Simulation summary

Calculations on a (130)-oriented Hf4InN2 surface (space group No. 63) with r²SCAN yield an E_surf of 1.50 J/m^2. With SCAN, we obtain for Hf3ZrN4 (space group P63/mmc) a net magnetic moment μ of 0.00 μB per atom. Calculations on Zr2O(PO4)2 (space group Cmce) with an optimally tuned hybrid (PBE-based, with a spin-orbit correction) yield a min. direct gap minus E_g (optimally tuned hybrid DFT) of 0.13 eV. With r²SCAN, we obtain for a (0001)-oriented YZr4Ru5 surface (space group No. 166) an E_surf of 2.05 J/m^2.